First-principles data

According to GFN1-xTB (tight binding), Ge9Si (R3m, rhombohedral) (shear strain of +1.5% between the [1-100] and [0001] directions) has an elastic strain energy of 0.517 meV atom⁻¹ and a stress in shear of 0.456 GPa. At the r2SCAN level, GeSi5N8 (R-3m, rhombohedral) shows a softest optical mode frequency at q = 0 (negative if unstable) of 228.7 cm-1, a mean clamped-ion dielectric constant of 5.125, a zero-frequency electronic refractive index (directional average) of 2.264 and a birefringence (n_e − n_o) of 0.022.